CH3C(C)CHC(C)CH2(ads) → CH3C(C)CH(ads) + CH2CC(ads) on Ru(10-15) / rev-vdW-DF2 (remark: not checked against measurements) / reaction energy E_rxn, non-interacting separate adsorbates 0.24 eV
MoH(CO)2(ads) → MoH(CO)(ads) + CO(ads) on Mo(110) / optB88-vdW//rev-vdW-DF2 (remark: this method puts whole depositions too far uphill) / reaction energy E_rxn, non-interacting separate adsorbates 0.30 eV